compound	space group	case	method	remark	result
amorphous In-Ga oxide (In:Ga = 1:2)	-	O atom (bonded to 2 In and 2 Ga; 2.30 Å from the defect) at an O vacancy holding one H (charge +1; as H on metal; the missing O was bonded to 1 In and 3 Ga; nearest metals Ga at 1.9 Å, Ga at 1.9 Å, Ga at 2.2 Å, In at 2.3 Å and Ga at 3.4 Å)	HSE06 on r²SCAN geometries	such values missed their lab check; a learned potential made the glass	¹⁷O QCC (C_Q) -2.67 MHz
diffusion of the pair of substitutional Cu and a vacancy on Si sites along the (110) twin boundary in MnP-type NiSi	-	-	RPBE	not checked against measurements; a path might leave an antisite behind	E_m along [001] 1.52 eV; E_m along [1-10] 1.52 eV; minimum migration barrier over directions, relative to the bulk value 0.49 eV; migration barrier in the easiest direction minus the bulk's, plus the segregation energy -0.72 eV
ZrSi2 thermal ALD on ZrSi2(021), Si-terminated (axes c < a < b), ZrF4 dose followed by Si2H6 dose	-	doses: 10 Pa for 2 s then 100 Pa for 10 s, with 5 s purges	a mean-field microkinetic model on r²SCAN+rVV10//rev-vdW-DF2 (worse than guessing on published processes)	this model missed its lab check; some by-products' volatility is assumed	low-temperature edge of the ALD window for temperatures scanned from 50 to 400 °C 350 °C; atomic layer deposition window, upper temperature (scanned 50–400 °C) 400 °C
CH3* → CH2* + H* on the Mo/Si-terminated (110) surface of tetragonal MoSi2	-	-	harmonic transition-state theory on rev-vdW-DF2	this method missed its lab check on barriers	log10 k_f(200 °C) in s⁻¹ 8.9; log10 k_f(300 °C) in s⁻¹ 9.7; log10 k_f(400 °C) in s⁻¹ 10.2; log10 of the backward rate constant in site⁻¹ s⁻¹ at 300 °C and unit coverages 7.5
amorphous Al2O3 film on amorphous InGaZnO4	-	Al atom (bonded to 4 O at 1.77 to 1.96 Å and 1 F at 1.78 Å; bonded to the added F; 3.3 Å into the amorphous Al2O3 from the other interface) at an O vacancy with added 2 F (charge 0; 5.6 Å into the amorphous Al2O3 from the interface) in a stack	HSE06 ΔSCF	atoms' shifts narrowly missed their lab check; one small model of the interface; the frozen core made Al's shifts 12% off in test molecules	defect-induced shift in the Al 2p binding energy of the same atom 0.50 eV
the aqueous oxidation of the Si-Ge bond of Si(GeH3)3-GeH3 (a cluster model of SiGe) by ClO⁻	-	3 further explicit waters, etchant at 1 mol/L, one-step oxidation	ωB97M-V/C-PCM//B3LYP-D4	this method missed its lab check	reactant-complex free energy at 25 °C, referenced to the free reactants 39.9 kJ mol⁻¹; Gibbs energy of the transition state relative to the separated reactants (Si-O forms, Ge-O forms, Si-Ge breaks and O-Cl breaks, 25 °C) 67.2 kJ/mol; relative free energy of the product complex (PC) at 25 °C, with the sum of the isolated reactants set to zero -353.4 kJ mol⁻¹
perovskite SrTiO3/CaTiO3 (110) superlattice	-	2 and 2 cation planes in turn, stress-free, space group P-1, pseudocubic axes a ≤ b	DFT-PBEsol	not checked against measurements	lattice constant a 3.840 Å; b lattice parameter 3.851 Å; lattice parameter c 3.860 Å; V/Z 57.09 Å³; average cation–anion–cation bond angle between linked octahedra 160.8 degrees; largest cell-angle deviation Δθ_max from 90° 0.2 degrees
β2(2×4) reconstruction of otherwise bare GaAs(001)	-	reaction PH3(g) + Cl* → PH2* + HCl(g) (exchange with a surface group; the molecule's H atom bonds to the surface group's Cl atom, and the rest of the molecule stays on the surface) at a surface Ga atom at the trench's edge, a neighbouring As bears H, 2.55 nm² cell	r²SCAN+rVV10	-	R(H-Cl) in the transition-state geometry, new bond 1.52 Å; TS bond length of the P–H bond that is cleaved 1.86 Å; TS bond length of the Ga–Cl bond that is cleaved 2.41 Å; lower bound on the imaginary mode frequency at the first-order saddle point 640 cm-1
AlN(10-10), with one OH on each top Al and one H on each top N	-	gain peak (mostly the N-H stretch of hydrogen-bonded NH bonded to three Al) in the infrared difference spectrum (after less before, reacting groups only, field normal to the surface, 20 cm-1 line width) of the step O-H* + HfCl4 → O-HfCl3* + HCl, 0.9 nm² cell	r²SCAN+rVV10	the product may have lower forms	wave number (harmonic) 3279 cm-1
HfSiO4	I41/amd	Fe on Hf's site, net spin 5 μB at charge -1 and 4 μB at charge -2	DFT-HSE06	-	mass-weighted lattice relaxation ΔQ between the -1 and -2 charge states 1.50 amu^½ Å; largest single-atom relaxation between charge states -1 and -2 0.09 Å
reaction Rh(CH2CHCHCH2)(Cp)* → Rh(CH2CHCHCH2)* + (Cp)* on Rh(211) precovered with 7.9 O per nm²	-	1.78 nm² cell	RPBE//rev-vdW-DF2	the layer rearranges into a higher form than its reference, and a lower one may exist; the saddle is mainly another motion than the bond's breaking	E_a,app (from the gas-phase reactant) 1.13 eV
reaction Cu(hfac)(cod)* → Cu(CF3C(O)CC(CF3)O)(cod)* + H* on Al-terminated θ-CuAl2(001) precovered with 3.8 C2H5 per nm²	-	1.83 nm² cell, cod: 1,5-cyclooctadiene, hfac: hexafluoroacetylacetonate	r²SCAN+rVV10//rev-vdW-DF2	the same calculation in rev-vdW-DF2 missed its lab check on clean surfaces' barriers; the surface itself rearranges; the layer rearranges into a higher form than its reference, and a lower one may exist	E_a,app (from the gas-phase reactant) -0.58 eV
reaction Ru(dmpd)2* → Ru(dmpd)* + dmpd* on Ru(0001) precovered with 7.5 NH per nm²	-	1.59 nm² cell, dmpd: 2,4-dimethylpentadienyl	RPBE//rev-vdW-DF2	the layer has a lower arrangement that the search missed; the saddle has no imaginary mode on a rigid slab; the saddle is mainly another motion than the bond's breaking; the reactant is unbound in this method, so this means little	forward activation barrier from the adsorbed reactant 3.13 eV
PtAl2	Fm-3m, No. 225	S_i, most stable site, S takes a site of Pt and pushes that atom out, S next to 8 Al, host Pt displaced off the lattice sites, S taken from H2S with release of H2	DFT-r2SCAN	not checked against measurements; the lowest interstitial has a host atom off its site, which may take a high barrier to reach; in the undisturbed crystal it would dissolve less, bind to vacancies much more strongly and perhaps move faster	solution energy without ZPE correction 0.04 eV; dissolution energy including zero-point vibrational energy -0.07 eV
OsAl	Pm-3m, No. 221	vacancy-assisted Sb migration, on Os's site, paired with a vacancy of Os	DFT-r2SCAN	-	Bader charge on Sb at the saddle point -0.59 e; magnetic moment of Sb at the transition state 0 Bohr magnetons; saddle-point relaxation volume 11.3 Å³; shortest Sb-Al interatomic distance at the saddle point 2.74 Å; shortest Sb-Os interatomic distance at the saddle point 2.81 Å
an extra C atom in amorphous TiN	-	in one cell, at the most stable site, with nearby atoms Ti 2.10, Ti 2.12, Ti 2.13, Ti 2.15, Ti 2.20, Ti 2.28 Å away, without zero-point energy	PBEsol on rescaled r²SCAN geometries	not checked against measurements; a site's energy may be too low, if the glass itself settled; a most stable site has a host atom moved to another place, and a lower one may have been missed; a learned potential made the glass	solution energy per atom at the lowest-energy site, referenced to diamond -0.59 eV